First-principles data

According to PBE+D3(BJ), a neutral Ti-on-Te antisite in WTiS2Te2 (P-6m2) (24-atom cell) has an average outward displacement of the defect's nearest neighbors of -0.097 angstrom and a largest displacement magnitude among host-lattice atoms of 0.237 angstrom.